Computed values

transition-state theory on HSE06-D3(BJ)//r2SCAN+rVV10 gives the reaction O-H* + HfCp(NMe2)3 → O-Hf(C5H5)(NMe2)2* + HNMe2 (HfCp(NMe2)3 = (cyclopentadienyl)tris(dimethylamido)hafnium) at a full inhibitor layer of 1-octanethiol (bound by OctSH + OH* → C8H17S* + H2O; 4.2 per nm²) on amorphous HfO2 with 6.7 OH per nm² (1.19 nm² cell, gas at 10 Pa) (remark: not checked against measurements; from a constrained structure, not a true saddle; one patch of a glass that a learned potential made; the final products' energy is unknown; with estimated vibrations) a log10 of the net rate per site in s⁻¹ at 150 °C, for this reaction in the absence of competing ones of -147.7, a log10 of the net rate per site in s⁻¹ at 250 °C, for this reaction in the absence of competing ones of -120.9 and a log10 of the net rate per site in s⁻¹ at 350 °C, for this reaction in the absence of competing ones of -102.6.